First-principles data

Fe6CoSi (iron cobalt silicide) in R3m
functional: r2SCAN
net magnetic moment: 2.07 μB/atom